We ran r2SCAN+rVV10 on Sc/Mo-codoped ZrO2 in the antipolar Pbca phase, 12.5 cation% Sc and 6.25 cation% Mo (0 GPa, Zr26Sc4Mo2O64 quasirandom supercell, single configuration) and found that its effective coordination number of scandium is 6.7, its average first-shell bond length of Sc is 2.164 Å, its effective coordination number of zirconium is 6.7, its average first-shell bond length of Zr is 2.143 Å, its effective coordination number of molybdenum is 5.9 and its average first-shell bond length of Mo is 1.948 Å. When polar orthorhombic (Pca21) Hf0.5Zr0.5O2 with Sc on 3.12% of the cation sites and H on 1.56% of the anion sites (stress-free, one quasi-random Zr16Hf15ScO63H cell) is calculated with r2SCAN+rVV10, the effective coordination number of scandium is 6.9, the average first-shell bond length of Sc is 2.150 Å, the effective coordination number of hafnium is 6.8, the average first-shell bond length of Hf is 2.131 Å, the effective coordination number of zirconium is 6.8 and the average first-shell bond length of Zr is 2.144 Å. When antipolar orthorhombic (Pbca) ZrO2 with Sc on 6.25% of the cation sites and V on 6.25% of the cation sites (stress-free, one quasi-random Zr28Sc2V2O64 cell) is calculated with r2SCAN+rVV10, the effective coordination number of scandium is 6.8, the average first-shell bond length of Sc is 2.163 Å, the effective coordination number of zirconium is 6.8, the average first-shell bond length of Zr is 2.143 Å, the effective coordination number of vanadium is 5.8 and the average first-shell bond length of V is 1.939 Å. We ran r2SCAN+rVV10 on polar orthorhombic (Pca21) HfO2 with Sc on 12.5% of the cation sites and compensating vacancies on 3.12% of the O sites (clamped to the polar phase's (001) plane at +2% biaxial strain, in its own lowest orientation, one quasi-random Hf28Sc4O62 cell) and found that its effective coordination number of scandium is 5.8, its average first-shell bond length of Sc is 2.128 Å, its effective coordination number of hafnium is 6.5, its average first-shell bond length of Hf is 2.133 Å, its effective coordination number of oxygen is 3.4 and its average first-shell bond length of O is 2.133 Å.